* PtSnO4 in Cmmm: HSE06 energy of formation -1.1 eV per atom